First-principles data

[r2SCAN+rVV10] OH-terminated amorphous Al₂O₃ (7.2 OH nm⁻²), reaction GaCl3 → GaCl2* + Cl*, supercell area of 1.11 nm² (remark: one patch of a glass that a learned potential made; other bonds change too; the slab has a lower form): newly formed Ga-O bond length in the product = 1.97 Å, newly formed Cl-Al bond length in the product = 2.18 Å
[r2SCAN+rVV10] α-cristobalite SiO2(101) with 4.9 single silanols per nm², reaction O-SiMe3* + GaMe3 → O-GaMe2* + SiMe4 (inhibitor's displacement; following O-H* + SiMe3(NMe2) → O-SiMe3* + HNMe2; the grafted Si is bonded to one O of the surface), 1.63 nm² cell: new Ga-O bond length in the product = 1.83 Å